ErSb/ZnS(001) interface by r2SCAN meta-GGA => interfacial energy -0.54 J/m2
Nb3Ge on In2AsP(001) by r2SCAN meta-GGA => interfacial energy -0.06 J/m2
EuSi₂/4H-SiC(0001̄) interface by r2SCAN meta-GGA => interfacial energy 1.87 J/m2
TaAl3 on Si(001) by r2SCAN meta-GGA => interfacial energy 1.24 J/m2
TiAl/AlGaAs₂(110) interface by r2SCAN meta-GGA => interfacial energy 0.01 J/m2
TiSi/InAs(100) interface by r2SCAN meta-GGA => interfacial energy 0.77 J/m2
Mg₃La/AlN(0001̄) interface by r2SCAN meta-GGA => interfacial energy 1.56 J/m2
TiB/Ge(110) interface by r2SCAN meta-GGA => interfacial energy 1.23 J/m2